MgHgS2 (space group P-4m2) was studied in GLLB-SC, where its electron band mass equals 0.21 m0.

A 2D slab of In$_4$Ga$_2$Se$_5$S (space group Cm, #8) (2-layer slab) was studied in PBE+D3(BJ) (remark: doubtful), where its E$_{vac}$ − E$_{VBM}$ equals 5.70 eV.

A neutral O$_{i}$ center in In$_5$AlSb$_6$ (space group Pmm2, #25) (relative to the pure elements, supercell of 24 atoms) was studied in DFT (PBEsol), where its defect formation enthalpy ΔH$_f$ equals -2.15 eV.

A 2D slab of litharge (lead(II) oxide) (5-layer slab) was studied in r²SCAN+rVV10, where its calculated bandgap equals 1.74 eV. In the lab, bulk PbO (α-PbO litharge, tetragonal, P4/nmm) shows a band gap of 1.92 eV.

Y$_2$ScInN$_4$ (space group C2/m, #12) was studied in DFT (PBE) (remark: doubtful: it includes the strain energy of another functional's geometry), where its formation energy per atom equals -1.22 eV atom⁻¹.

A (110)-oriented surface of HfCoSi (space group F$\bar{4}$3m, #216) (film thickness 10.1 Å) was studied in DFT (PBEsol), where its surface energy per unit area equals 1.92 J m-2.

Within PBE+D4, a (110)-oriented surface of zinc-blende cadmium selenide (space group F$\bar{4}$3m, #216) (film thickness 10.9 Å) is found to have an E$_{vac}$ − E$_{VBM}$ of 5.70 eV. Experiment gives CdSe (phase not stated) an ionisation energy of 6.62 eV (single crystal, (110) face, 1x1 surface).

Within PW91, Cu substituting for Zn (site 1 of 3) in MgCd3Zn4O8 (space group Cm) (12.5% Cu) is found to have a total magnetic moment per cell of 1 Bohr magnetons and a maximum site-projected spin moment of 0.561 Bohr magnetons.

Within RPBE, the (110) surface of chalcopyrite ZnSiAs2 (space group I-42d) (7.9 Å film) is found to have an E$_{vac}$ − E$_{VBM}$ of 4.98 eV.

Within DFT (PBEsol), the (010) surface of PdSe2 (space group Pa-3) (12.5 Å film) (remark: doubtful: it includes the strain energy of another functional's geometry) is found to have a surface energy per unit area of 0.49 J m-2.

Fe$_3$Ni$_5$ (space group P2/m, #10) was studied in DFT-LDA, where its average volume per atom equals 10.3 Å3/atom.

delta-SnAu (space group P6$_3$/mmc, #194) was studied in DFT (PBE), where its calculated bandgap equals 0.00 eV. In experiments on it, the band gap is 0 eV (B8_1, a metal, no gap).